At the r2SCAN level, K2Cr2O7 in No. 12 shows a magnetic moment of 0.00 μ_B/atom.

At the r2SCAN+rVV10 level, Sr2InN in No. 63 shows a magnetic moment of 0.00 μ_B/atom.